First-principles data

crystal	system	theory	remark	adsorption energy of the intact molecule, negative when bound [eV]
aminated m-HfO₂(001) slab carrying bridge-bonded NH₂ (3.8 nm⁻²) and bridge-bonded OH (3.8 nm⁻²)	HfCl4 adsorbed on a full inhibitor layer of butanethiol (bound by BuSH + NH2* → C4H9S* + NH3; 3.8 per nm²), less one molecule per cell,, A = 1.06 nm² per cell	optB88-vdW//r²SCAN+rVV10	not checked against measurements; the slab has a lower form	-2.00